{"formula": "monoclinic In4N3P", "sg": "Cm", "xc": "PET-MAD-S 1.6+D3(BJ) (machine-learned potential)", "formation energy from the elements [eV/atom]": -0.1}
{"formula": "tetragonal ScHfZr2N", "sg": "P4/mmm", "xc": "DFT (PBEsol)", "formation energy from the elements [eV/atom]": -0.8}